Simulation summary

compound  symmetry  case  functional  remark  result
MgO  Fm-3m  Pd atom occupying a Mg lattice site (Pd_{Mg}), global-minimum configuration found for each charge state  HSE06  not checked against measurements  V_rel (q = 0) 5.5 Å^3
GaAs  F-43m  Tl on Ga's site at the extrinsic stacking fault on (111), charge 0, relative to its site in the bulk  HSE06 on r²SCAN geometries (VASP)  not checked against measurements  site energy at 1.2 Å from the fault center toward the anion face (cubic stacking) 0.002 eV; relative energy of the site with local hexagonal stacking 2.0 Å from the fault midplane on the cation-face side -0.030 eV